quartz (silicon dioxide) (P3$_{2}$21), K interstitial (K$_{i}$), total magnetization (μB): 1 for q = 0, 0 for q = -1, metastable minimum for q = -1 | r2SCAN meta-GGA (remark: one charge is never the lowest (negative U); such energies were too low in their lab check) | vertical photoionisation energy for electron release from charge state -1: 2.19 eV | E$_{em}$ for hole capture at q = -1 (vertical, if radiative): 4.41 eV
gaseous GeCl4(NMe3), name: tetrachloro(trimethylamine)germanium | B2GP-PLYP-D3(BJ)//ωB97X-D3(BJ) (remark: not checked against measurements) | vertical ionisation energy (VIE): 10.40 eV | adiabatic IP (cation fragments into a weakly bound complex): 7.69 eV | E(neutral) − E(anion) with both at the neutral equilibrium geometry: 0.70 eV | adiabatic electron affinity for forming the anion as weakly bound fragments: 1.90 eV | vertical detachment energy of the anion (weakly bound fragments): 3.12 eV
the reaction BF* → B* + F* on Mo(321) precovered with 23.4 B per nm², 1.11 nm² cell | optB88-vdW//rev-vdW-DF2 (remark: not checked against measurements; the surface itself rearranges; the layer rearranges into a lower form than its reference; the layer has a lower arrangement that the search missed) | reaction energy with each species adsorbed separately: 0.39 eV
diamond cubic Si (Fd-3m), Zn on Si's site, charge 0, spin 1, about C3v symmetry, nucleus: Si with 1 Zn at 2.34 Å and 3 Si at 2.34 Å, 2.34 Å from the atom with the most spin | PBEsol on HSE06 geometries (remark: the ground state is unsure; sensitive to the k-mesh) | net spin within the atom's Voronoi cell: 0.019 electrons
the gas-phase dissociation TeF6⁻ → TeF5⁻ + F | ωB97M-V//ωB97X-D3(BJ) (remark: not checked against measurements) | energy of dissociation at 0 K: 2.09 eV
RhCp(CO)2 adsorbed on Rh(111) precovered with 10.2 O per nm², 1.57 nm² surface supercell | r²SCAN+rVV10//rev-vdW-DF2 (remark: the same calculation in rev-vdW-DF2 missed its lab check on clean surfaces; the slab's lower magnetic state isn't used) | binding energy to the surface (negative if bound): -2.99 eV
elementary step WO$_{2}$Cl$_{2}$* + * → WOCl$_{2}$* + O* on tetragonal WSi$_{2}$(112) with Si termination | r²SCAN+rVV10//rev-vdW-DF2 (remark: this method puts whole depositions too far uphill; the surface itself rearranges) | reaction energy with each species adsorbed separately: -0.05 eV
hydroxylated m-HfO$_{2}$($\bar{1}$11) with 2.3 terminal and 2.3 bridging OH groups per nm², band of the Si-O stretch of O bonded to Hf and Si (mixed with the skeletal bend at Si bonded to three C and O; bend of OH bonded to two Hf; one mode per cell) at the reacting site after the step O-H* + SiMe3Cl → O-SiMe3* + HCl, 1.3 nm² supercell | r²SCAN+rVV10 (remark: the product may have lower forms) | mean length of the bonds involved in the stretch: 1.636 Å | k$_{∥}$ (Cartesian, interatomic, along the bond): 24.1 eV/Å² | fraction of the band's vibrational character from the assigned motion: 50 %
TiN (Fm-3m), under a constant hydrostatic tension of 2 GPa, in tension along [111], other stresses relaxed, stress and strain counted from the hydrostatic state | DFT (PBEsol) (remark: past the first instability in r2SCAN) | true stress in tension at 15% strain: 58.0 GPa | true stress in tension at 17.5% strain: 65.9 GPa | true stress in tension at 20% strain: 73.2 GPa | true stress in tension at 22.5% strain: 79.8 GPa | true stress in tension at 25% strain: 85.7 GPa | true stress in tension at 27.5% strain: 91.0 GPa
single gas-phase pair of neutral Fe and Ge atoms, lowest-energy state found, with respect to the isolated atoms | scalar-relativistic Hartree-Fock (remark: not checked against measurements) | interaction energy ΔE$_{int}$ at 0.25 Å: 8752.1 eV | interaction energy ΔE$_{int}$ at 0.3 Å: 5693.7 eV | interaction energy ΔE$_{int}$ at 0.35 Å: 3920.3 eV | interaction energy ΔE$_{int}$ at 0.4 Å: 2647.3 eV | interaction energy ΔE$_{int}$ at 0.45 Å: 1825.5 eV | interaction energy ΔE$_{int}$ at 0.5 Å: 1297.6 eV
gaseous Al(iBu)Cl2, name: dichloro(isobutyl)aluminium | binary-encounter-Bethe (BEB) theory on Hartree-Fock orbitals with an ωB97M-V threshold (remark: not checked against measurements) | total electron-impact ionization cross section at 100 eV: 18.3 Å² | total electron-impact ionization cross section at 200 eV: 14.3 Å² | total electron-impact ionization cross section at 500 eV: 8.24 Å² | total electron-impact ionization cross section at 1000 eV: 4.96 Å²
a-Si$_{3}$N$_{4}$ slab terminated by NH$_{2}$ (4.3 nm⁻²) and NH (4.3 nm⁻²), tetrakis(dimethylamido)hafnium adsorbed on a full inhibitor layer of butanoic acid (bound by nPrCOOH + NH2* → C4H7O2* + NH3; 4.3 per nm²), 1.16 nm² surface unit cell | transition-state theory on ωB97M-V//r²SCAN+rVV10 (remark: not checked against measurements; one patch of a glass that a learned potential made; the slab has a lower form; with estimated vibrations) | common logarithm of k$_{des}$ in s⁻¹ for the molecularly adsorbed species leaving intact at 150 °C: 10.7 | common logarithm of k$_{des}$ in s⁻¹ for the molecularly adsorbed species leaving intact at 250 °C: 12.4